Computed values

crystal  symmetry  theory  energy of the nonpolar reference structure relative to the polar phase [meV atom⁻¹]
BaCaSnSb2  Cmc21  r2SCAN+rVV10  68.5
orthorhombic MgCaSrSbAs  Cmc2$_{1}$, #36  r2SCAN+rVV10  62.1
tetragonal RhAsO$_{4}$  I4$_{1}$md, #109  r2SCAN meta-GGA  433
hexagonal AlCa$_{3}$Na$_{3}$Sb$_{4}$  P6$_{3}$mc, #186  r2SCAN+rVV10  56.5
orthorhombic MoYN$_{3}$  Pmc2$_{1}$, #26  r2SCAN meta-GGA  158
HgZn3Te4  Pmn21  r2SCAN+rVV10  211
tetragonal BaGe$_{2}$As$_{2}$  P4$_{2}$mc, #105  r2SCAN+rVV10  111
GeAsP  P21  r2SCAN+rVV10  355